PBEsol (partly with r2SCAN force constants) + T-matrix and Boltzmann transport gives Sb on Ga's site in α-Ga2O3 (R-3c) (neutral, averaged over directions) (remark: the same calculation in r2SCAN missed its lab check) a concentration of defects at which the phonon thermal conductivity at 300 K falls by 10% of 6e+19 cm⁻³.
RPBE//rev-vdW-DF2 gives the reaction AlCpI2* → AlCpI* + I* on Al-terminated γ-TiAl(110) (remark: this method puts whole depositions too far uphill) a ΔE_rxn (species adsorbed separately) of -0.43 eV.
DFT (PBEsol) gives TiO2 with a rutile-type crystal structure ((110) film strained 50% of the way to the lattice of RuO2, space group Cmm2, the ideal rutile cell's axes a ≤ b) (remark: not checked against measurements) a cell parameter a of 4.547 Å, a cell length b of 4.547 Å, a cell parameter along the c axis of 3.016 Å, a volume per formula unit of 31.18 Å3 and a greatest deviation of any interaxial angle from 90° of 0.4 degrees.
B2GP-PLYP-D3(BJ)//ωB97X-D3(BJ) predicts that the gas-phase dissociative ionization e⁻ + AlMeI2 → AlI2 + CH3⁺ + 2 e⁻ (remark: not checked against measurements) has a 0 K thermochemical threshold energy of 13.09 eV.